Simulation summary

Calculations on a neutral vacancy on the Se sublattice in chalcopyrite CuBSe2 (Se-rich) with r²SCAN yield a formation energy E_f of 2.70 eV.

With r²SCAN, we obtain for a neutral vacancy on the O sublattice in ordered Ba0.5Sr0.5TiO3 (space group P4/mmm, #123) (site 1d at 0.5 0.5 0.5, O-rich) a formation energy E_f of 4.74 eV.

Calculations on a neutral vacancy on the Ga sublattice in As4 Ga4 Hg1 Se1 (space group R3m, #160) (site 3a at 0 0 0.59, Ga-rich) with r²SCAN+rVV10 (remark: ends as Se on Ga's site beside a vacancy of Se) yield a formation energy E_f of 2.92 eV.

With r²SCAN, we obtain for a neutral vacancy on the Ti sublattice in C4 Ta1 Ti3 (space group Cmmm, #65) (site 4f at 0.25 0.25 0.5, Ti-rich) a formation energy E_f of 7.44 eV.